DFT results

* Sr(OH)₂·H₂O [Pmc2₁, orthorhombic]: r2SCAN+rVV10 ⟨V_Bader⟩(Sr) 16.6 Å3, ⟨V_Bader⟩(O) 16.2 Å3, ⟨V_Bader⟩(H) 2.0 Å3
* ZrTi₂Te [Cmcm, orthorhombic]: r2SCAN meta-GGA magnitude of C_Q(Ti) 11.5 MHz, highest Ti NQR frequency 2.41 MHz, electric field gradient V_zz at Te -2.98 ×10²¹ V/m², Te quadrupolar asymmetry parameter η_Q 0.39
* Ba₄Sn₂Bi₅ [P2/m, monoclinic]: r2SCAN+rVV10 cell volume per atom 37.5 Å3/atom
* In8Se [I4/mmm]: r2SCAN meta-GGA spectral reflectance R(λ) at 450 nm 77 %, spectral reflectance R(λ) at 550 nm 82 %, spectral reflectance R(λ) at 633 nm 81 %, spectral reflectance R(λ) at 650 nm 80 %
* PtGaCrO₆ [P4₂nm, tetragonal]: HSE06 hybrid DFT calculated bandgap E_g for a single spin orientation 3.13 eV
* LiTl2PaTe4 [P2/m]: r2SCAN+rVV10 electric field gradient V_zz at Li 0.011 ×10²¹ V/m², Li quadrupolar asymmetry parameter η_Q 0.12, magnitude of C_Q(Li) 0.010 MHz, highest Li NQR frequency 0.005 MHz
* titanite-type CaGe2O5 [C2/c]: r2SCAN meta-GGA energy offset between the first and second valence bands 0.13 eV
* ZnP₂N₄ [R3̄, rhombohedral]: r2SCAN meta-GGA density of states effective mass for electrons 5.3 m₀, conduction-band effective DOS at room temperature 3.1e+20 per cm³, CB1–CB2 separation 0.00 eV, m_h* 2.4 m₀, valence band DOS mass 4.9 m₀, effective density of states at the valence band edge at room temperature 2.8e+20 per cm³